First-principles data

According to r2SCAN, monoclinic K$_{3}$Y$_{2}$AcO$_{6}$ [C2/m] has a conduction-band effective mass along c of 0.58 m_e, an electron effective mass along b of 0.60 m_e and a m$_{e}$* (⊥ bc) of 0.86 m_e. According to r2SCAN+rVV10, C15H11FO [P-1] has an electron effective mass at 5° from the normal to the ac plane of 3.1 m_e and an effective electron mass at 3° to the a direction of 29 m_e.